DFT (r2SCAN) predicts that Hf hopping between interstitial positions in zinc-blende boron arsenide (neutral charge state) (remark: this method missed its lab check) has a migration energy for three-dimensional diffusion of 2.35 eV.
hybrid DFT (HSE06) gives vacancy-assisted diffusion of substitutional Mg on Ga sites in β-gallium oxide (4- charge state) (remark: The guest and the vacancy have formal charges of one sign, so they may repel, and be kept together only by the definition) a migration energy along [0 1 0] of 2.02 eV and a highest TS energy among impurity hops of 1.94 eV.